* In6N5As (P31m, trigonal), -2.4% uniaxial strain along [11-20]: DFT-HSE06 calculated Eg (direct) 0.273 eV
* MoW3Rh8 (P-1): DFT-HSE06 (remark: doubtful: it includes the strain energy of another functional's geometry) ΔHf -0.31 eV atom⁻¹
* CdZrO3 (cadmium zirconate) (R-3c, rhombohedral): r2SCANh calculated Eg (direct) 3.895 eV
* Mn2NiSn3 (Cmmm, orthorhombic): PET-OMat-S (machine-learned potential) mean atomic volume 18.5 Å3/atom
* NaCaAs (F-43m, cubic): DFT-HSE06 calculated Eg (direct) 2.373 eV, median ħω of optical transitions 4.866 eV
* TaCoIrAl5 (Pmm2, orthorhombic): DFT-r2SCAN density 8.260 g/cc, average nearest-neighbour interatomic distance 2.595 Å, lattice parameter a 3.625 Å, unit-cell parameter b 3.828 Å, lattice parameter c 8.213 Å, average of the 12 shortest interatomic distances from the Ir site 2.719 Å
* TiRhCo2 (P4/mmm, tetragonal): DFT-PBEsol ΔHf -0.40 eV atom⁻¹
* Ba3SrTa2O9 (P63/m), +2.4% biaxial strain in the (0001) plane, other dimensions held: DFT-r2SCAN strain energy Es 12.92 meV atom⁻¹, mean biaxial stress (tension positive) 5.309 GPa
* Ta4Pd (I4/m, tetragonal), at 10 GPa: DFT-r2SCAN density of states N(E) averaged over approximately EF ± 0.2 eV 0.818 states/eV per atom
* Hf2PtNiSi2 (R3m): PET-OMat-S (machine-learned potential) Hill shear modulus 80.20 GPa, VRH-averaged elastic modulus E 205.6 GPa, c11 264.7 GPa, c12 110.1 GPa, c13 97.90 GPa, c33 271.5 GPa
* Fe3Co2 (P-3m1, trigonal), -4.5% biaxial strain in the (0001) plane: DFT-PBEsol lattice parameter a 3.683 Å, lattice parameter c 4.964 Å, density 8.127 g/cc, average nearest-neighbour interatomic distance 2.300 Å, min. Fe–1NN distance 2.272 Å, d_max from Fe to its first coordination shell 2.775 Å
* Pd2Pt2Al (I4/mmm, tetragonal), +1% uniaxial strain along [100]: MACE-MPA-0 (machine-learned potential) strain energy Es 0.613 meV atom⁻¹, longitudinal stress in uniaxial tension (+) or compression (−) 1.273 GPa